{"formula": "Ga2Co4NbMg", "sg": "P4/mmm", "xc": "PBEsol+DMFT", "long-time d-shell moment in the paramagnet (maximum over sites) [Bohr magnetons]": 0.306, "max. instantaneous d moment [Bohr magnetons]": 1.692, "quasiparticle mass enhancement": 1.617}
{"formula": "VS", "sg": "I41md", "xc": "PBEsol+DMFT", "long-time d-shell moment in the paramagnet (maximum over sites) [Bohr magnetons]": 0.330, "max. instantaneous d moment [Bohr magnetons]": 1.908, "quasiparticle mass enhancement": 1.381}